DFT results

r2SCAN predicts that F_O in amorphous Ga-Zn oxide (Ga:Zn = 1:2) (charge -1, as a fluoride ion, with two electrons trapped near it, with F bonded to Zn at 1.92 Å, Zn at 2.25 Å) (remark: a learned potential made the glass; the ion has left its site, so it's more like an interstitial near a neutral vacancy) has a highest harmonic wavenumber of the defect with the host atoms frozen of 416 cm^-1 and a Bader charge on that F atom of -0.81 e.